Computed values

formula & symmetry & system & theory & remark & result \\
\hline
In$_{3}$Al$_{2}$NSb$_{4}$ & R3m & - & PET-MAD-S 1.6 (machine-learned potential) & - & heat of formation 0.1 eV per atom \\
BaPbF$_{2}$Cl$_{2}$ & R$\bar{3}$m & - & PBEsol & - & theoretical minimum direct band gap 3.495 eV \\
Sc$_{2}$Te$_{3}$ & R$\bar{3}$m & - & LDA & doubtful: the gap is so narrow that the bands may be crossed or inverted & theoretical minimum direct band gap 0.851 eV \\
La$_{2}$Ge & P6$_{3}$/mmc & - & LAK & doubtful: it includes the strain energy of another functional's geometry & heat of formation -0.5 eV per atom \\
Ba$_{2}$TaSnO$_{6}$ & P4/mmm & - & MACE-MPA-0 (machine-learned potential) & - & bulk modulus K 95 GPa \\
CsCl-type RuSi & Pm$\bar{3}$m & (001) biaxial strain, ε = +2% & optB88-vdW & without LO-TO splitting & highest-frequency Γ mode without LO–TO splitting 169 cm⁻¹ \\
hexagonal close-packed La & - & (0001) biaxial strain, ε = +0.8% & r²SCAN & - & strain along the (0001) plane normal -0.411 % \\
Sn$_{5}$Ge$_{3}$ & P$\bar{4}$3m & - & MACE-MPA-0 (machine-learned potential) & - & Vickers hardness (empirical model) 2.048 GPa; polycrystalline longitudinal sound velocity 3.280 km s⁻¹; polycrystalline shear wave velocity 1.565 km s⁻¹; Θ$_{D}$ (elastic) 167.9 K \\